First-principles data

Crystal	Space group	System	Method	Lowest optical phonon frequency at Γ (imaginary shown as negative) [1/cm]
Sc3Zn4	I4/mmm	-	PBEsol	77.53
C₁₈H₁₀Te₄	P1̄	at a pressure of 4.5 GPa	PET-OMat-S+D3(BJ) (machine-learned potential)	48.49
MgSn2Bi2	R-3m	-	PBEsol	51.09
C₂₀H₁₄N₂S₆	P2₁/c	-	rVV10	29.62
HgSnAs₂	Cm	-	PET-MAD-S 1.6 (machine-learned potential)	36.37
PdAuGa₂	P4/mmm	-	HSE03	42.73
AgIn3Sb2Te2	P-4m2	-	vdW-DF-C09	28.54
Ag₇Cu	C2/m	-	EAM (force field)	54.45